Computed values

PBEsol on HSE06 geometries run on SiO2 on Si(001) under 1.5% biaxial tension, O dangling bond (backed by one Si) (charge -1; 5.5 Å into the amorphous SiO2 from the interface; nearest its centre are O at 0.0 Å, Si at 1.5 Å and O at 2.7 Å) in a stack (remark: atoms' shifts narrowly missed their lab check; one small model of the interface) finished: change in O 1s binding energy on introducing the defect (initial-state model, single atom, lower in value of 2 kinds of site 3.0 Å from the defect centre) = -1.10 eV, initial-state O 1s core-electron binding energy shift (ΔCEBE) induced by the defect on one atom lying 3.0 Å from its centre, the higher in value of 2 classes at that radius = -0.88 eV, change in Si 2p binding energy on introducing the defect (initial-state model, single atom, lower in value of 2 kinds of site 3.3 Å from the defect centre) = -1.07 eV, initial-state Si 2p core-electron binding energy shift (ΔCEBE) induced by the defect on one atom lying 3.3 Å from its centre, the higher in value of 2 classes at that radius = -0.85 eV, defect-induced initial-state Si 2p core-level shift for one atom 3.4 Å from the defect center = -1.05 eV, defect-induced initial-state O 1s core-level shift for one atom 3.6 Å from the defect center = -0.79 eV
PBEsol on HSE06 geometries run on amorphous SiO₂/amorphous InGaZnO₄ heterostructure, O vacancy with added 2 H (charge +4; 0.8 Å into the amorphous SiO2 from the interface; nearest its centre are H at 1.4 Å, H at 1.6 Å and O at 1.8 Å) in a stack (remark: atoms' shifts narrowly missed their lab check; one small model of the interface; includes a wider rearrangement of the stack; the passivant doesn't stay bonded at the defect) finished: defect-induced initial-state O 1s core-level shift for one atom 3.5 Å from the defect center = 0.80 eV, defect-induced initial-state Ga 2p core-level shift for one atom 3.6 Å from the defect center = 0.81 eV, change in In 3d binding energy on introducing the defect (initial-state model, single atom, lower in value of 2 kinds of site 3.8 Å from the defect centre) = 0.92 eV, initial-state In 3d core-electron binding energy shift (ΔCEBE) induced by the defect on one atom lying 3.8 Å from its centre, the higher in value of 2 classes at that radius = 2.32 eV, change in O 1s binding energy on introducing the defect (initial-state model, single atom, lower in value of 2 kinds of site 3.8 Å from the defect centre) = 0.94 eV, initial-state O 1s core-electron binding energy shift (ΔCEBE) induced by the defect on one atom lying 3.8 Å from its centre, the higher in value of 2 classes at that radius = 1.11 eV
PBEsol on HSE06 geometries run on monoclinic HfO₂(001) film on an amorphous SiO₂ substrate, O vacancy (charge 0; 3.5 Å into the amorphous SiO2 from the interface; nearest its centre are Si at 1.4 Å, Si at 1.6 Å and O at 2.3 Å) in a stack (remark: atoms' shifts narrowly missed their lab check; one small model of the interface) finished: initial-state O 1s core-electron binding energy shift (ΔCEBE) induced by the defect on one atom lying 2.6 Å from its centre, the higher in value of 2 classes at that radius = 0.07 eV, defect-induced initial-state O 1s core-level shift for one atom 2.9 Å from the defect center = 0.11 eV, defect-induced initial-state O 1s core-level shift for one atom 3.7 Å from the defect center = 0.04 eV, defect-induced initial-state Si 2p core-level shift for one atom 3.7 Å from the defect center = 0.07 eV, change in Si 2p binding energy on introducing the defect (initial-state model, single atom, lower in value of 2 kinds of site 3.9 Å from the defect centre) = -0.05 eV, initial-state Si 2p core-electron binding energy shift (ΔCEBE) induced by the defect on one atom lying 3.9 Å from its centre, the higher in value of 2 classes at that radius = 0.16 eV
PBEsol on r2SCAN geometries run on amorphous HfO2 between TiN(001) electrodes with 5.2 more O per nm², interstitial Cl (2.3 Å into the amorphous HfO2 from the electrode's outer plane; nearest its centre are Cl at 0.0 Å, Ti at 2.4 Å and Hf at 2.6 Å) in a stack (remark: atoms' shifts narrowly missed their lab check; one small model of the interface; the stack has a lower, rebuilt form; includes a wider rearrangement of the stack) finished: defect-induced ΔE_B(O 1s) (initial state, averaged over 2 atoms 3.3 Å from the defect center, higher of 2 distinct values there) = 0.06 eV, defect-induced initial-state Ti 2p core-level shift for one atom 3.5 Å from the defect center = 0.36 eV
PBEsol on HSE06 geometries run on amorphous Al₂O₃/amorphous InGaZnO₄ heterostructure, interstitial H (charge +1; 2.2 Å into the amorphous InGaZnO4 from the interface; nearest its centre are H at 0.0 Å, O at 1.0 Å and O at 1.8 Å) in a stack (remark: atoms' shifts narrowly missed their lab check; one small model of the interface; includes a wider rearrangement of the stack) finished: defect-induced initial-state O 1s core-level shift for one atom 1.0 Å from the defect center = 0.68 eV, defect-induced initial-state O 1s core-level shift for one atom 1.8 Å from the defect center = 0.44 eV, defect-induced initial-state O 1s core-level shift for one atom 2.4 Å from the defect center = 0.11 eV, defect-induced initial-state Zn 2p core-level shift for one atom 2.5 Å from the defect center = 0.10 eV, defect-induced initial-state Zn 2p core-level shift for one atom 2.6 Å from the defect center = 0.03 eV, defect-induced initial-state In 3d core-level shift for one atom 2.6 Å from the defect center = 0.04 eV
PBEsol on HSE06 geometries run on HfO2/SiO2 on Si(001) (model 2), Si dangling bond (backed by two Si and one O) (charge 0; spin moment 1 μB; 0.6 Å into the Si from the Si/SiO2 interface at the channel's upper face; nearest its centre are Si at 0.0 Å, O at 1.7 Å and Si at 2.3 Å) in a stack (remark: atoms' shifts narrowly missed their lab check; one small model of the interface) finished: defect-induced initial-state O 1s core-level shift for one atom 3.8 Å from the defect center = 0.00 eV, defect-induced initial-state Si 2p core-level shift for one atom 3.8 Å from the defect center = 0.00 eV, initial-state ΔBE(Si 2p) due to the defect (avg. of 3 atoms, 3.9 Å from defect center) = 0.00 eV, defect-induced initial-state O 1s core-level shift for one atom 4.0 Å from the defect center = 0.00 eV, defect-induced initial-state O 1s core-level shift for one atom 4.2 Å from the defect center = 0.02 eV, defect-induced initial-state Si 2p core-level shift for one atom 4.2 Å from the defect center = 0.01 eV
PBEsol on HSE06 geometries run on amorphous Al₂O₃ on the (001) surface of bixbyite In₂O₃, O vacancy (charge +2; 1.2 Å into the amorphous Al2O3 from the interface; nearest its centre are O at 1.6 Å, Al at 2.1 Å and In at 2.5 Å) in a stack (remark: atoms' shifts narrowly missed their lab check; one small model of the interface) finished: initial-state O 1s core-electron binding energy shift (ΔCEBE) induced by the defect on one atom lying 3.3 Å from its centre, the higher in value of 2 classes at that radius = 0.63 eV, defect-induced initial-state In 3d core-level shift for one atom 3.3 Å from the defect center = 0.36 eV, defect-induced initial-state O 1s core-level shift for one atom 3.4 Å from the defect center = 0.62 eV, defect-induced initial-state O 1s core-level shift for one atom 3.5 Å from the defect center = 0.53 eV
PBEsol on HSE06 geometries run on amorphous ZrO2 on amorphous Al2O3, O vacancy (charge +2; 1.7 Å into the amorphous ZrO2 from the interface; nearest its centre are O at 1.4 Å, Al at 1.6 Å and O at 1.7 Å) in a stack (remark: atoms' shifts narrowly missed their lab check; one small model of the interface; includes a wider rearrangement of the stack) finished: defect-induced initial-state O 1s core-level shift for one atom 1.4 Å from the defect center = 0.36 eV, defect-induced initial-state Al 2p core-level shift for one atom 1.6 Å from the defect center = 0.20 eV, defect-induced initial-state O 1s core-level shift for one atom 1.7 Å from the defect center = 0.32 eV, defect-induced initial-state Zr 3d core-level shift for one atom 2.4 Å from the defect center = 0.07 eV, defect-induced initial-state O 1s core-level shift for one atom 2.6 Å from the defect center = 0.31 eV, defect-induced initial-state O 1s core-level shift for one atom 2.8 Å from the defect center = 0.39 eV
PBEsol on r2SCAN geometries run on monoclinic ZrO₂(010) sandwiched between TiN(001) electrodes with an excess of 5.5 O atoms/nm², La on Zr's site (2.8 Å into the monoclinic ZrO2(010) from the electrode's outer plane; nearest its centre are La at 0.0 Å, O at 2.2 Å and O at 2.3 Å) in a stack (remark: atoms' shifts narrowly missed their lab check; one small model of the interface; includes a wider rearrangement of the stack) finished: defect-induced initial-state O 1s core-level shift for one atom 2.2 Å from the defect center = -0.24 eV, change in O 1s binding energy on introducing the defect (initial-state model, single atom, lower in value of 2 kinds of site 2.3 Å from the defect centre) = -0.34 eV, initial-state O 1s core-electron binding energy shift (ΔCEBE) induced by the defect on one atom lying 2.3 Å from its centre, the higher in value of 2 classes at that radius = -0.23 eV, defect-induced initial-state O 1s core-level shift for one atom 2.4 Å from the defect center = -0.19 eV, defect-induced initial-state O 1s core-level shift for one atom 2.5 Å from the defect center = -0.11 eV, defect-induced initial-state O 1s core-level shift for one atom 2.6 Å from the defect center = -0.23 eV
PBEsol on HSE06 geometries run on SiO₂ on Si₀.₇₅Ge₀.₂₅(001) biaxially strained to the Si lattice constant, O vacancy (charge 0; 2.7 Å into the amorphous SiO2 from the interface; nearest its centre are Si at 1.2 Å, Si at 1.5 Å and O at 2.1 Å) in a stack (remark: atoms' shifts narrowly missed their lab check; one small model of the interface; the alloy is an ordered stand-in) finished: change in O 1s binding energy on introducing the defect (initial-state model, single atom, lower in value of 2 kinds of site 3.8 Å from the defect centre) = -0.05 eV, initial-state O 1s core-electron binding energy shift (ΔCEBE) induced by the defect on one atom lying 3.8 Å from its centre, the higher in value of 2 classes at that radius = 0.04 eV, initial-state ΔBE(Si 2p) due to the defect (avg. of 3 atoms, 3.9 Å from defect center) = 0.02 eV
PBEsol on HSE06 geometries run on nitrided SiO₂ on the (0001) and (000-1) faces of 4H-SiC, interstitial H (charge +1; 0.8 Å into the amorphous SiO2 from the interface at the C face (000-1) of 4H-SiC; nearest its centre are H at 0.0 Å, O at 1.0 Å and O at 1.5 Å) in a stack (remark: atoms' shifts narrowly missed their lab check; one small model of the interface) finished: defect-induced initial-state O 1s core-level shift for one atom 1.0 Å from the defect center = 2.74 eV, defect-induced initial-state O 1s core-level shift for one atom 1.5 Å from the defect center = 1.51 eV, defect-induced initial-state C 1s core-level shift for one atom 2.0 Å from the defect center = 0.87 eV, defect-induced initial-state Si 2p core-level shift for one atom 2.3 Å from the defect center = 1.30 eV, defect-induced initial-state C 1s core-level shift for one atom 2.5 Å from the defect center = 0.72 eV, change in Si 2p binding energy on introducing the defect (initial-state model, single atom, lower in value of 2 kinds of site 2.6 Å from the defect centre) = 0.58 eV
PBEsol on HSE06 geometries run on (100)-oriented orthorhombic Hf₀.₅Zr₀.₅O₂ on amorphous SiO₂, interstitial H (charge +1; 4.0 Å into the orthorhombic Hf0.5Zr0.5O2 from the interface; nearest its centre are H at 0.0 Å, O at 1.0 Å and O at 2.0 Å) in a stack (remark: atoms' shifts narrowly missed their lab check; one small model of the interface; the alloy is an ordered stand-in) finished: change in O 1s binding energy on introducing the defect (initial-state model, single atom, lower in value of 2 kinds of site 2.6 Å from the defect centre) = 0.13 eV, initial-state O 1s core-electron binding energy shift (ΔCEBE) induced by the defect on one atom lying 2.6 Å from its centre, the higher in value of 2 classes at that radius = 0.22 eV, defect-induced initial-state O 1s core-level shift for one atom 2.7 Å from the defect center = 0.20 eV, change in Hf 4f binding energy on introducing the defect (initial-state model, single atom, lower in value of 2 kinds of site 2.7 Å from the defect centre) = 0.12 eV, defect-induced ΔE_B(Hf 4f) (initial state, averaged over 2 atoms 2.7 Å from the defect center, higher of 2 distinct values there) = 0.20 eV, defect-induced initial-state Zr 3d core-level shift for one atom 3.0 Å from the defect center = 0.18 eV
PBEsol on HSE06 geometries run on amorphous Al₂O₃/amorphous InGa₃Zn₂O₈ heterostructure, O vacancy with added 2 H (charge +4; 1.1 Å into the amorphous Al2O3 from the interface; nearest its centre are O at 1.2 Å, Al at 1.5 Å and H at 1.8 Å) in a stack (remark: atoms' shifts narrowly missed their lab check; one small model of the interface; includes a wider rearrangement of the stack; atoms move off their sites; the passivant doesn't stay bonded at the defect) finished: defect-induced initial-state O 1s core-level shift for one atom 1.2 Å from the defect center = 1.05 eV, defect-induced initial-state Al 2p core-level shift for one atom 1.5 Å from the defect center = 1.10 eV, defect-induced initial-state O 1s core-level shift for one atom 2.0 Å from the defect center = 2.35 eV, defect-induced initial-state Ga 2p core-level shift for one atom 2.2 Å from the defect center = 0.84 eV, defect-induced initial-state O 1s core-level shift for one atom 2.3 Å from the defect center = 1.56 eV, defect-induced initial-state O 1s core-level shift for one atom 2.5 Å from the defect center = 0.39 eV
PBEsol on r2SCAN geometries run on amorphous Al₂O₃ sandwiched between TiN(001) electrodes with 5.2 additional O atoms/nm², La on Al's site (3.6 Å into the amorphous Al2O3 from the electrode's outer plane; nearest its centre are La at 0.0 Å, O at 2.3 Å and O at 2.4 Å) in a stack (remark: atoms' shifts narrowly missed their lab check; one small model of the interface; the stack has a lower, rebuilt form; includes a wider rearrangement of the stack; atoms move off their sites) finished: defect-induced initial-state O 1s core-level shift for one atom 3.4 Å from the defect center = -0.03 eV, defect-induced initial-state Al 2p core-level shift for one atom 3.5 Å from the defect center = -0.05 eV, defect-induced initial-state O 1s core-level shift for one atom 3.6 Å from the defect center = 0.41 eV